Compound  Symmetry  System  Functional  Remark  Result
LiO  P4₂/mmc  -  LDA  doubtful  mean Fermi velocity ⟨vF⟩ 2.972 10⁵ m/s
MgZr₃  I4/mmm  +1.5% biaxial strain in the (001) plane, other dimensions held  r2SCAN  doubtful  mean Fermi velocity ⟨vF⟩ 2.334 10⁵ m/s
AgGeHf  P6̄m2  -  LDA  doubtful  mean Fermi velocity ⟨vF⟩ 2.942 10⁵ m/s
Nb₃Rh  Fm3̄m  -  PBEsol  doubtful  mean Fermi velocity ⟨vF⟩ 3.450 10⁵ m/s
hcp Ba  -  started as Cmcm  HSE06  doubtful  mean Fermi velocity ⟨vF⟩ 3.505 10⁵ m/s
PoSc  P6₃/mmc  -  WC  doubtful  mean Fermi velocity ⟨vF⟩ 2.247 10⁵ m/s
AgYSn2  P4/mmm  on the lattice of MgYSn2  PBEsol  doubtful  mean Fermi velocity ⟨vF⟩ 6.384 10⁵ m/s
CsCl-type AlIr  -  +1.5% biaxial strain in the (110) plane  r2SCAN  doubtful  mean Fermi velocity ⟨vF⟩ 3.636 10⁵ m/s
MoRuV₂  Fm3̄m  -  r2SCAN  doubtful  mean Fermi velocity ⟨vF⟩ 2.795 10⁵ m/s
Ca2AuIn  P4/mmm  -  OFR2  doubtful  mean Fermi velocity ⟨vF⟩ 5.255 10⁵ m/s
Sr2Cu  Fm-3m  -  r2SCAN  -  mean Fermi velocity ⟨vF⟩ 3.666 10⁵ m/s; direction-averaged Drude plasma frequency 3.528 eV; ρ0λ averaged over transport directions 17.27 10⁻¹⁶ Ω m²
RuAu3  Pm-3m  -  HSE06  -  mean Fermi velocity ⟨vF⟩ 3.639 10⁵ m/s
PtCoO2  R-3m  +3% biaxial strain in the (10-10) plane, other dimensions held  r2SCAN  -  mean Fermi velocity ⟨vF⟩ 6.231 10⁵ m/s; strain energy Es 37.09 meV per atom; mean in-plane stress (negative in compression) 17.87 GPa
HfPd  P4/nmm  -  HISS  doubtful  mean Fermi velocity ⟨vF⟩ 3.333 10⁵ m/s
CoPd₃  P4/mmm  -1% biaxial strain in the (001) plane  LDA  doubtful  mean Fermi velocity ⟨vF⟩ 3.617 10⁵ m/s
B2 MnPd  Pm3̄m  +1.2% biaxial strain in the (001) plane  SCAN  not the ground state; doubtful  mean Fermi velocity ⟨vF⟩ 6.515 10⁵ m/s
MoNi  Pmma  -  r2SCAN  doubtful  mean Fermi velocity ⟨vF⟩ 3.371 10⁵ m/s
AgNi₂Ta  P4/mmm  on the lattice of VNi2Ag  r2SCAN  doubtful  mean Fermi velocity ⟨vF⟩ 4.328 10⁵ m/s
NbW₃  Immm  -  HSE06  doubtful  mean Fermi velocity ⟨vF⟩ 9.170 10⁵ m/s
AlCu₂Ta  P4/mmm  on the lattice of TaCo2Al  PBEsol  -  mean Fermi velocity ⟨vF⟩ 5.905 10⁵ m/s
ZrPd2Mg  Fm-3m  -  r2SCAN  doubtful  mean Fermi velocity ⟨vF⟩ 5.910 10⁵ m/s
Mg₂NiPd  P4/mmm  -  r2SCAN  doubtful  mean Fermi velocity ⟨vF⟩ 5.813 10⁵ m/s
AgCaLaY  P4mm  -  r2SCAN  doubtful  mean Fermi velocity ⟨vF⟩ 2.445 10⁵ m/s
FeSi  Pm3̄m  +2% biaxial strain in the (110) plane  r2SCAN  doubtful  mean Fermi velocity ⟨vF⟩ 1.440 10⁵ m/s